[GGA-PBEsol] MgScNiCu in F-43m, (110) surface, 4.4 Å film: near-Fermi-level density of states (DOS, window half-width ≈ 0.2 eV) = 0.912 states/eV per atom
[r²SCAN] tetragonal Nb-Ir compound NbIr2 in I41/amd, (001) facet, 12.0 Å film: near-Fermi-level density of states (DOS, window half-width ≈ 0.2 eV) = 0.682 states/eV per atom
[r²SCAN] ilmenite CoMnO3, vanadium substitutional on Mn, 1 in 8: computed largest Eg near the Fermi energy = 0.319 eV
[TM] orthorhombic cadmium mercury sulfide (Cd2HgS3) in Cmc21, (010) facet, 10.8 Å film: computed min. direct gap = 1.240 eV
[r²SCAN] cubic Hf-Fe-Pt-Al compound HfFePtAl in F-43m, (110) facet, 10.9 Å film: total magnetic moment per atom = 0.40 Bohr magnetons per atom
[HSE] monoclinic scandium tin selenide (Sc6SnSe5) in C2/m: near-Fermi-level density of states (DOS, window half-width ≈ 0.4 eV) = 0.442 states/eV per atom
[HISS] GeAsSe, P substituting for As in a sheet, 1 in 12: E_vac − E_VBM = 5.70 eV
[SevenNet-0 (machine-learned potential)] orthorhombic lanthanum nickel sulfide (La2NiS) in Cmcm, (001) facet, 4.1 Å film: specific surface energy = 0.77 J m-2